Calculated properties

ZrTi3N2 (Imma), at 2 GPa by PBEsol => density of states within about 0.4 eV of the Fermi level 0.529 states/eV per atom
CdPb3S2Se2 (R3m, rhombohedral), -3% [11-20] uniaxial strain by HSE06 => lowest optical phonon at the zone centre (negative if imaginary) 32.50 cm⁻¹